r2SCAN-L run on MnIn2SnO6 (space group R3), +3% biaxial strain in the (10-10) plane finished: calculated band gap = 0.00 eV
MACE-MPA-0 (machine-learned potential) run on MoMnCoZn (space group F4̄3m, cubic) finished: heat of formation = 0.06 eV per atom
r2SCAN run on CsEuTe₂ (space group P6₃/mmc, hexagonal) finished: heat of formation = -1.49 eV per atom
WC run on Sc₈Ge₄TeSe₃ (space group R3̄m, rhombohedral), lattice parameters set to Sc₈Si₄TeSe₃ values finished: calculated band gap = 0.00 eV
r2SCAN+D3(BJ) run on Ta4V5 (space group I4/mmm) (remark: doubtful: the cells may be in different spin or electronic states, so their differences needn't come from the stated change) finished: electronic DOS in a window of about ±0.2 eV centered on the Fermi energy = 1.535 states/eV per atom
PBEsol run on YRuPO (space group P4/nmm, tetragonal), +0.5% (001) biaxial strain finished: atomic volume = 15.2 Å³/atom
PBEsol run on IrRhNiAg (space group Cmm2, orthorhombic) finished: electronic DOS in a window of about ±0.2 eV centered on the Fermi energy = 1.485 states/eV per atom, average vF = 2.815 10⁵ m/s, spin polarisation in the vicinity of the Fermi level = -17.07 %, largest on-site spin moment = 0.584 Bohr magnetons
PBEsol run on Ag₃Cu₃Ga₂ (space group Pmmm, orthorhombic) finished: electronic DOS in a window of about ±0.2 eV centered on the Fermi energy = 0.302 states/eV per atom
PBEsol run on B₄NP₂As (space group Pm, monoclinic) (remark: doubtful: the result may have an error that comes from the set-up or the analysis) finished: average distance from the B site to its first coordination shell = 1.864 Å
HISS run on Cu₂SnTe₃ (space group Imm2, orthorhombic), +0.5% (010) biaxial strain (remark: doubtful) finished: calculated smallest valence-to-conduction band gap at the same k-point = 0.600 eV
r2SCAN run on Ga₃In₄As₄Sb₃ (space group R3m, rhombohedral) finished: heat of formation = -0.33 eV per atom
TASK run on MgCd₃Zn₂Se₆ (space group P3m1, trigonal) finished: conduction-band effective mass = 0.18 m₀
HSE06 run on RhNiZnGa (space group F4̄3m, cubic), +1.2% (110) biaxial strain finished: atomic volume = 12.9 Å³/atom
PBEsol run on ZnSiP₂ (space group Pna2₁, orthorhombic), uniaxial strain ∥ [100]: +1.5% finished: atomic volume = 18.9 Å³/atom
HSE06 run on InAl₃BN₅ (space group R3m, rhombohedral) finished: atomic volume = 10.4 Å³/atom
HSE06 run on Sn₃Ge (space group I4̄2d, tetragonal) finished: atomic volume = 25.1 Å³/atom